* addition reaction WO2Cl2 + CH3OH → WO(CH3O)(OH)Cl2 in the gas phase: CCSD(T)//ωB97X-D3(BJ) (remark: not checked against measurements) ΔH of reaction at 298 K -56.1 kJ mol⁻¹
* bare Mo(110) slab, one impact of a neutral 25 eV F atom, incident along the normal, aimed at a point 0.1 Å from the highest Mo atom, on a line that passes 0.10 Å from Mo at the top and 1.47 Å from Mo 2.1 Å below the top, slab at 0 K: r²SCAN molecular dynamics (remark: not checked against measurements; one trajectory, not a mean) no. of slab bonds still broken at the end 0.00